According to binary-encounter-Bethe (BEB) theory on G0W0 levels//ωB97X-D3(BJ), gaseous TaCl5 (name: tantalum pentachloride) (remark: not checked against measurements) has an electron-impact ionization rate coefficient (Maxwellian electrons, kT = 2 eV) of 3.4e-16 m³/s, an electron-impact ionization rate coefficient (Maxwellian electrons, kT = 3 eV) of 3.5e-15 m³/s, an electron-impact ionization rate coefficient (Maxwellian electrons, kT = 5 eV) of 2.6e-14 m³/s and an electron-impact ionization rate coefficient (Maxwellian electrons, kT = 10 eV) of 1.5e-13 m³/s.
According to binary-encounter-Bethe (BEB) theory on G0W0 levels//ωB97X-D3(BJ), gaseous Ni(Me-amd)2 (name: bis(N,N'-dimethylacetamidinato)nickel) (remark: not checked against measurements) has an electron-impact ionization rate coefficient (Maxwellian electrons, kT = 2 eV) of 1.7e-15 m³/s, an electron-impact ionization rate coefficient (Maxwellian electrons, kT = 3 eV) of 1e-14 m³/s, an electron-impact ionization rate coefficient (Maxwellian electrons, kT = 5 eV) of 5.5e-14 m³/s and an electron-impact ionization rate coefficient (Maxwellian electrons, kT = 10 eV) of 2.6e-13 m³/s.